Ru(PF3)5(a) → Ru(PF3)4(a) + PF3(a) on oxygen-precovered ruthenium (0001) at 7.5 O nm⁻², in-plane cell area 1.59 nm² by r2SCAN+rVV10//rev-vdW-DF2 (remark: this method puts whole depositions too far uphill; an adsorbed state may be short-lived) → reaction energy (each species adsorbed separately) -1.87 eV
amorphous SiO2 with 4.1 OH per nm², reaction O-H* + Al(iBu)3 → O-Al(iBu)2* + isobutane (Al(iBu)3 = triisobutylaluminium), 1.45 nm² cell by optB88-vdW//r2SCAN+rVV10 (remark: not checked against measurements; one patch of a glass that a learned potential made; the reference surface relaxed to a lower form; the slab has a lower form) → reaction energy (from the separated reactants to the adsorbed products) -3.20 eV, reaction energy (from the separated reactants to the separated products) -2.78 eV, reaction energy (from the separated reactants to the separated products, with the surface annealed) -2.92 eV, desorption energy of the gaseous product 0.43 eV
clean (110) facet of Mo, reaction SiPh(OMe)3 → C9H13O3Si* + H* (by C-H scission; SiPh(OMe)3 = trimethoxy(phenyl)silane), A = 1.12 nm² per cell by RPBE//r2SCAN+rVV10 (remark: not checked against measurements) → reaction energy (from the separated reactants to the adsorbed products) -1.42 eV
OH-terminated amorphous Al2O3 (7.2 OH nm⁻²), reaction [C5H7O2]* + Mo(NMe2)4 → NMe2* + [C5H7O2]Mo(NMe2)3* (Mo(NMe2)4 = tetrakis(dimethylamido)molybdenum) at a full inhibitor layer of acetylacetone (enol) (bound by Hacac + OH* → C5H7O2* + H2O; 3.6 per nm²), less one molecule per cell,, A = 1.11 nm² per cell by rev-vdW-DF2//r2SCAN+rVV10 (remark: not checked against measurements; one patch of a glass that a learned potential made; the slab has a lower form) → reaction energy (from the separated reactants to the adsorbed products) 0.79 eV
breakup of surface-bound N2 into 2 adsorbed N on TaSi2(10-12) terminated by Si by r2SCAN+rVV10//rev-vdW-DF2 (remark: not checked against measurements; the surface itself rearranges) → reaction energy (each species adsorbed separately) -2.45 eV
bare TiN(100), reaction SiMe2(NMe2)2 → C6H17N2Si* + H* (by C-H scission, on the surface's metal atoms; SiMe2(NMe2)2 = bis(dimethylamino)dimethylsilane), 1.16 nm² cell by r2SCAN+rVV10 (remark: not checked against measurements) → reaction energy (from the separated reactants to the adsorbed products) -1.25 eV
*Al(CH3CH(CH2)CH3)3Cl → *Al(CH3CH(CH2)CH3)3 + *Cl on Al3Sc(111) (Al/Sc termination) by optB88-vdW//rev-vdW-DF2 (remark: this method puts whole depositions too far uphill) → reaction energy (each species adsorbed separately) -0.30 eV
H/Si(001)-(2×1), H-covered everywhere but the reaction site, reaction Si2H5* → SiH* + SiH4(g) (elimination from an adsorbed fragment; the group's SiH3 leaves with one of its own H atoms) at the two atoms of one dimer (Ge-Si2H5 and Ge-H), A = 2.36 nm² per surface cell by rev-vdW-DF2//r2SCAN+rVV10 (remark: not checked against measurements) → reaction energy (to the separated products) 1.81 eV, reaction energy (to the adsorbed products, before desorption) 1.68 eV, desorption energy of the gaseous product 0.13 eV
COOH* dissociation to COH* + O* at the (111) surface of iridium by r2SCAN+rVV10//rev-vdW-DF2 (remark: not checked against measurements) → reaction energy (each species adsorbed separately) 0.20 eV
clean (110) facet of W, reaction HfCp(OMe)3 → C8H13HfO3* + H* (by C-H scission; HfCp(OMe)3 = (cyclopentadienyl)trimethoxohafnium) at a full inhibitor layer of (dimethylamino)trimethylsilane (bound by SiMe3(NMe2) → SiC5H14N* + ½ H2; 2.0 per nm²), less one molecule per cell,, A = 1.48 nm² per cell by rev-vdW-DF2//r2SCAN+rVV10 (remark: not checked against measurements; other bonds change too) → reaction energy (from the separated reactants to the adsorbed products) -4.11 eV
the reaction SiBr2Cl2* → SiBr2Cl* + Cl* on Si-terminated tetragonal MoSi2(112) by optB88-vdW//rev-vdW-DF2 (remark: not checked against measurements) → reaction energy (each species adsorbed separately) -1.52 eV
the reaction Mo(N(CH3)2)(NH2)* → Mo(N(CH3)2)* + NH2* on Mo/N-terminated β-Mo2N(001) by optB88-vdW//rev-vdW-DF2 (remark: this method puts whole depositions too far uphill) → reaction energy (each species adsorbed separately) 0.92 eV
Si30C10O55H30 model of organosilicate glass (SiCOH) with a methyl-to-silicon ratio of 1:3, reaction Si-O + HCl → Si-Cl + H-O of one molecule with one Si-O bond, one bond chosen as representative, 1.62 Å long, coordination 4 O at the attacked Si and 2 Si at the leaving O, angle at that O 132° by r2SCAN+rVV10 (remark: this method missed its lab check on reaction energies; the glass is a bond-switching model) → reaction energy (from the free gas and the empty glass, negative if favourable) 0.56 eV
amorphous Si3N4 with 4.3 NH2 and 4.3 NH per 100 Å² of surface, reaction N-H* + HfCp(NMe2)3 → N-Hf(C5H5)(NMe2)2* + HNMe2 (HfCp(NMe2)3 = (cyclopentadienyl)tris(dimethylamido)hafnium) at a full inhibitor layer of acetylacetone (enol) (bound by Hacac + NH2* → C5H7O2* + NH3; 3.4 per nm²), less one molecule per cell,, A = 1.16 nm² per cell by r2SCAN+rVV10 (remark: not checked against measurements; its edge-sharing tetrahedra may be unusually reactive; one patch of a glass that a learned potential made; the slab has a lower form) → reaction energy (from the separated reactants to the separated products) 0.65 eV
bond-breaking step that turns adsorbed CHCCHCC into adsorbed CCCHCC plus hydrogen adatom on Al/Co-terminated CoAl(110) by RPBE//rev-vdW-DF2 (remark: not checked against measurements) → reaction energy (each species adsorbed separately) 0.28 eV
the reaction CH3CH(CH3)OH* → CH3C(CH3)OH* + H* on Rh(111) by r2SCAN+rVV10//rev-vdW-DF2 (remark: not checked against measurements; the slab's lower magnetic state isn't used) → reaction energy (each species adsorbed separately) -0.23 eV
the reaction SiBr3CH3* → SiBr2CH3* + Br* on Si-terminated C54-TiSi2(111) by r2SCAN+rVV10//rev-vdW-DF2 (remark: not checked against measurements) → reaction energy (each species adsorbed separately) -0.64 eV
hydroxylated β-Ga2O3 substrate, (010) face, OH site density 5.8 nm^-2 (terminal) and 5.8 nm^-2 (bridging), reaction O-H* + (O)2GaMe* → (O)3Ga* + CH4 (later ligand exchange; following O-H* + GaMe3 → O-GaMe2* + CH4 and then O-H* + O-GaMe2* → (O)2GaMe* + CH4; the grafted Ga is bonded to two O and two OH of the surface), A = 1.37 nm² per surface cell by HSE06-D3(BJ)//r2SCAN+rVV10 (remark: not checked against measurements) → reaction energy (to the separated products) 0.63 eV, reaction energy (to the adsorbed products, before desorption) 0.39 eV, desorption energy of the gaseous product 0.24 eV
reaction Al(C2H5)2(acac)* → Al(C2H5)(acac)* + C2H5* on Al-terminated RuAl(100), acac: acetylacetonate by optB88-vdW//rev-vdW-DF2 (remark: this method puts whole depositions too far uphill) → reaction energy (each species adsorbed separately) -0.10 eV
hybrid organosilica glass (SiCOH) with CH2 substituted for one in four bridging oxygens (simulation cell Si32C16O48H32), reaction Si-O + HF → Si-F + H-O of one molecule with one Si-O bond, one bond chosen as representative, 1.63 Å long, coordination 4 O at the attacked Si and 2 Si at the leaving O, angle at that O 144° by r2SCAN on r2SCAN+rVV10 geometries (remark: the same calculation in r2SCAN+rVV10 missed its lab check on reaction energies; the glass is a bond-switching model) → reaction energy (from the free gas and the empty glass, negative if favourable) 0.65 eV
surface reaction SiCl2N(CH3)2* → SiClN(CH3)2* + Cl* on the Si-terminated IrSi(011) surface (axes b < a < c) by optB88-vdW//rev-vdW-DF2 (remark: not checked against measurements) → reaction energy (each species adsorbed separately) -0.47 eV
amorphous Ta2O5 with 4.7 OH per nm², reaction MoO2Br2 → MoO2Br* + Br*, 1.27 nm² cell by ωB97M-V//r2SCAN+rVV10 (remark: not checked against measurements; one patch of a glass that a learned potential made; other bonds change too; the slab has a lower form) → reaction energy (from the separated reactants to the adsorbed products, with the surface annealed) -2.03 eV
bare GaN(10-10) slab, etch step (*N)2(*NH)GaCl → the surface without it + GaCl(g) (GaCl leaving; once the site has reacted with 1 HCl), simulation cell of 0.99 nm² by rev-vdW-DF2//r2SCAN+rVV10 (remark: not checked against measurements) → reaction energy (to the separated products) 5.93 eV, desorption energy of the gaseous product 2.74 eV
reaction Ni(acac)* → Ni(CH3C(O)CHC(CH2)O)* + H* on Ni(111), acac: acetylacetonate by r2SCAN+rVV10//rev-vdW-DF2 (remark: this method puts whole depositions too far uphill) → reaction energy (each species adsorbed separately) -0.41 eV